Computed values

[r2SCAN+SOC] MgSc2Au (space group P4/mmm), Ag substituting for Mg, 12.5% Ag: density of states within about 0.4 eV of the Fermi level = 0.601 states/eV per atom
[GFN1-xTB (tight binding)] SiGe3C4 (space group Cm, No. 8): electron effective mass = 0.68 m_e
[WC] V2MoAu (space group P4/mmm, No. 123): density of states within about 0.2 eV of the Fermi level = 1.129 states/eV per atom, mean Fermi velocity = 2.651 10⁵ m/s
[HISS] SrIrNiSb2 (space group P4/nmm, No. 129), (100)-oriented surface, slab thickness = 13.6 Å: density of states within about 0.2 eV of the Fermi level = 0.448 states/eV per atom
[DFT (r2SCAN)] LaPd4In2 (space group I4/mmm, No. 139), (101)-oriented surface, slab thickness = 8.7 Å: density of states within about 0.2 eV of the Fermi level = 0.438 states/eV per atom
[MS-PBEl] Li7TaO6 (space group R3), Mn substituting for Li (site 1 of 3), 1 in 14: net spin moment of the cell = 4 μB, largest spin moment on one atom = 4.361 μB
[DFT-LDA] AgCl (space group R3m), Se substituting for Cl (site 2 of 4), 1 in 16 (remark: doubtful: the moment doesn't fit the electron count, so bands are partly filled on this k-mesh): calculated widest gap near the Fermi level = 0.600 eV, calculated gap between filled and empty levels = 0.000 eV [expt.: undoped AgCl (Fm-3m): band gap 3.2 eV (298 K)]
[DFT-LDA] Sn2Si5CGe6 (space group P1), neutral Cu interstitial, 28-atom cell: calculated widest gap near the Fermi level = 0.259 eV